crystal; space group; method; result
PdFe13Pr6; I4/mcm; DFT (r2SCAN); formation energy 0.0 eV per atom
PtScP; F-43m; hybrid DFT (HSE06); calculated least direct gap 0.68 eV